With DFT-PBEsol, we obtain for a 2D slab of Ag1 B1 P2 S6 (under an in-plane biaxial strain of +1.5%) an E_vac − E_CBM of 4.66 eV. Calculations on a 2D slab of Ir1 Mo1 Se4 with DFT-PBE yield an E_vac − E_CBM of 4.31 eV. Calculations on a 2D slab of Ge1 Sb2 Se1 Te3 (uniaxial strain εxx = +1%, x ∥ shortest lattice vector) with hybrid DFT (HSE06) (remark: doubtful) yield an E_vac − E_CBM of 4.75 eV. With hybrid DFT (HSE06), we obtain for a sheet of CoNbS4 (+1.5% uniaxial strain along a shortest lattice vector, other dimensions held) (remark: doubtful: the step to a band edge, which was taken from another method's bands, may not hold here) an E_vac − E_CBM of 4.99 eV. With PBE+D4, we obtain for a sheet of As2Te2Se an E_vac − E_CBM of 3.92 eV. With DFT-PBEsol, we obtain for a 2D slab of Se1 Sn1 (under an in-plane biaxial strain of +2%) (remark: doubtful: the k-points may have missed a band edge, or a crossing of bands) an E_vac − E_CBM of 3.59 eV. Calculations on a 2D slab of In1 Sb1 Se1 Te2 with LAK (remark: doubtful) yield an E_vac − E_CBM of 4.72 eV. Calculations on a 2D slab of Ge1 Sb2 Se2 Te2 (under an in-plane biaxial strain of +3.6%) with HSEsol (remark: doubtful) yield an E_vac − E_CBM of 4.43 eV. With DFT-PBE, we obtain for a 2D slab of Ge1 Sb2 Se4 (remark: doubtful) an E_vac − E_CBM of 4.84 eV. With DFT-PBE, we obtain for a sheet of Sn2SSe an E_vac − E_CBM of 3.25 eV. Calculations on a 2D slab of Al2 Ga1 In3 Se6 with PBE0@PBE (remark: doubtful) yield an E_vac − E_CBM of 3.62 eV. With DFT (r2SCAN), we obtain for a sheet of CdI2 an E_vac − E_CBM of 3.43 eV.